{"compound": "monoclinic Mg2PbS2Se2Sn", "space_group": "Cm", "system": "ε_[001] = +2%, uniaxial", "method": "r2SCAN+rVV10+SOC", "cell volume per atom [Å3/atom]": 23.0}
{"compound": "rutile TiO2", "space_group": "P42/mnm", "method": "HSE", "calculated minimum direct energy gap [eV]": 3.361, "measured": "smallest direct gap 3.2 eV (rutile)"}